Calculations on the 20 non-hydroxyl O atoms (those within 4 Å of the defect) at an O vacancy holding two H (charge +2; as one H on metal and a hydroxyl; the missing O was bonded to 2 In and 2 Zn; nearest metals In at 2.1 Å, Zn at 2.1 Å, Zn at 2.4 Å, In at 2.8 Å and Zn at 3.0 Å) in amorphous In-Zn oxide (In:Zn = 1:2) with r2SCAN (remark: not checked against measurements; a learned potential made the glass; without the cell's charged background, about 0.2 eV higher per unit of positive charge) yield an average defect-induced change in the initial-state O 1s binding energy of the same atoms of 0.18 eV. Calculations on P substituting for Sc at the coincidence interface of Al<sub>3</sub>Sc(111) with N-terminated wurtzite AlN(000-1) (one impurity atom per 1.16 nm², near-coincidence match of 4:13 surface cells, in-plane rotation 13.9°, misfit accommodated by straining AlN 3.2% and 3.2%) with r2SCAN (remark: this method missed its lab check; an idealized interface, with no sites tried inside the AlN; the conductor would break within itself first; the fracture surfaces are metastable) yield a solute-induced change in the work of separation per solute atom in the Rice-Wang model, solute on the Al<sub>3</sub>Sc side after fracture (negative = embrittling) of -0.86 eV and a change in work of separation per unit area, solute on the Al<sub>3</sub>Sc fracture surface of -0.12 J m⁻². With HSE06, we obtain for Ba on Hf's site next to a vacancy of O in monoclinic HfO2 (P21/c) (charge -3, spin 1/2, on the O site with 3 Hf at a mean 2.08 Å, about C1 symmetry, nucleus: Ba with 7 O at 2.39 to 3.08 Å, part of the defect, 3.39 Å from the atom with the most spin) (remark: the isotropic part lacks core polarization) an isotropic ¹³⁷Ba hyperfine coupling a of -4.59 MHz and an anisotropic ¹³⁷Ba hyperfine parameter b (A∥ = a + 2b) of 7.89 MHz. With rev-vdW-DF2//r2SCAN+rVV10, we obtain for a neutral N atom on Si's site in clean Si(001)-(2×1) under −1.5% biaxial strain (2.29 nm² slab cell) (remark: r2SCAN+rVV10 missed its lab check; includes a rearrangement of the surface) a ΔE<sub>seg</sub> (L9 → L1, surface layer), <0 favourable of -2.08 eV, an E<sub>seg</sub>, 9th → 3rd layer, between dimer rows (negative if favorable) of 0.06 eV, a layer-9-to-layer-3 segregation energy, beneath-dimer-row position, negative values favour segregation of -1.37 eV, a segregation energy from layer 9 to layer 4 (between dimer rows), negative if favorable of 0.00 eV, a segregation energy from layer 9 to layer 4 (beneath a dimer row), negative if favorable of -1.28 eV and a segregation energy from layer 9 to layer 6, negative if favorable of -0.13 eV.